Crystal	Space group	Case	Functional	Remark	Substitutional energy [eV]
Pd4Ag5Sn3	P3m1	As substituting for Sn (next to 6 Ag and 6 Sn), 1 in 12	DFT (PBEsol)	doubtful	-0.08
ordered InP0.25As0.5Sb0.25	I-4, No. 82	substitutional N on the As site (NAs) (site 2 of 2), 1 of 8 replaced	r2SCAN meta-GGA	-	1.95
InFeB2O6	R-3	Zn substituting for In, 1 in 4	vdW-DF	not the ground state; doubtful: it includes the strain energy of another functional's geometry	1.30
Ti2Ni-type Hf2Pt	-	substitutional Zr on the Hf site (ZrHf) (14-fold site), 1 of 16 replaced	r2SCAN+SOC	doubtful: it includes the strain energy of another functional's geometry	0.07
RbCaH2F	P4/mmm, No. 123	substitutional Ba on the Rb site (BaRb), 1 of 6 replaced	HSE06 hybrid DFT	doubtful: it includes the strain energy of another functional's geometry	0.31
Fe6Co3Pt4Ni3	Cmmm	Ga substituting for Co (next to 8 Fe and 4 Pt), 1 in 6	r2SCAN meta-GGA	-	-0.72
CdI2-type titanium ditelluride	-	substitutional Cr on the Ti site (CrTi), 1 of 9 replaced	SevenNet-l3i5 (machine-learned potential)	doubtful: it includes the strain energy of another functional's geometry	1.61
Y2NbIr3	P63/mmc	Sc substituting for Nb, 1 in 6	MACE-MPA-0 (machine-learned potential)	-	-0.21